First-principles data

## hydroxylated anatase TiO2(001), with 4.7 terminal OH per nm², surface Ti atom (bonded to 5 O, and to N of the adsorbate; 1.4 Å below the adsorbate-free surface's top heavy atom) beside intact adsorbed HfCp(NMe2)3, coverage 0.78 per nm²
HSE06 ΔSCF on r²SCAN+rVV10 geometries results
remark: its lab check passed, but had no case like this; the real surface's full reconstruction is left out; at best metastable, as a reacted form is lower; less sure, as electrons probably drifted into a level that the hole pulls down; less sure for a transition metal in a compound
titanium 2p3/2 core-electron binding energy shift (ΔCEBE) from the same level in the substrate: -0.29 eV